DFT results

Cu$_{2}$NiSn$_{3}$ (Cmmm, no. 65) | r2SCAN | density of states within about 0.2 eV of the Fermi energy 0.403 states/eV per atom | G$_{Hill}$ 35.45 GPa | Hill Young's modulus E$_{H}$ 94.76 GPa | polycrystalline Poisson's ratio ν (Hill average) 0.337 | longitudinal wave velocity of the polycrystalline aggregate 4.185 km s⁻¹ | shear sound speed (polycrystalline) 2.077 km s⁻¹
Ti2WAl2 (C2/m), -1.2% biaxial strain in the (001) plane | HSE06 | density of states within about 0.2 eV of the Fermi energy 0.438 states/eV per atom | E$_{strained}$ − E$_{unstrained}$ 4.856 meV/atom | avg. in-plane stress (+ = tension) -3.655 GPa
In$_{3}$Al$_{4}$P$_{4}$As$_{3}$ (R3m, no. 160), at p = 3 GPa | r2SCAN | theoretical minimum direct band gap 1.397 eV
PdPbI$_{6}$ (R$\bar{3}$m, no. 166), -0.75% (0001) biaxial strain | r2SCAN | theoretical E$_{g}$ 0.00 eV
YSn2 (Cmcm), +2.4% biaxial strain in the (001) plane | PBEsol | density of states within about 0.2 eV of the Fermi energy 0.472 states/eV per atom | E$_{strained}$ − E$_{unstrained}$ 9.505 meV/atom | avg. in-plane stress (+ = tension) 2.405 GPa
MnFe4Co3 (Pmm2) | HSE06 (remark: doubtful: it relaxed to a cell whose proportions differ from the given one's by over 8%) | ΔE$_{f}$ -0.24 eV atom⁻¹
Mn$_{2}$Ir$_{4}$GaAl (P4/mmm, no. 123) | HSE06 | ΔE$_{f}$ -0.69 eV atom⁻¹
ZrPdNi$_{2}$Si$_{4}$ (Pm, no. 6) | LDA | density of states within about 0.2 eV of the Fermi energy 0.408 states/eV per atom